Calculated properties

With DFT-LDA, we obtain for Mg2Sc2Zr6C3N7 (Cmmm) an elastic shear modulus of 178 GPa and a Young's modulus of 428 GPa.
Calculations on MgCdZnF$_{6}$ (P4$_{2}$nm, tetragonal) with r2SCAN meta-GGA yield an elastic shear modulus of 34 GPa and a Young's modulus of 91 GPa.
With r2SCAN+U+rVV10, we obtain for the (211) surface of CuAu2O4 (I41/a) (remark: may be polar) an E$_{surf}$ of 1.48 J m-2.
Calculations on the (10-14) facet of SnV$_{2}$I$_{6}$ (R3m, rhombohedral) with r2SCAN+rVV10 yield an E$_{surf}$ of 0.22 J m-2.